DFT results

When the Rh(CH3CH(CH2)CH3)(PF3)2 adsorbate on the (Al,Rh)-terminated RhAl(110) slab is calculated with RPBE//rev-vdW-DF2 (remark: the same calculation in rev-vdW-DF2 missed its lab check), the energy of formation from Rh(s), CH4(g), HF(g), PH3(g) and H2(g) is 0.54 eV.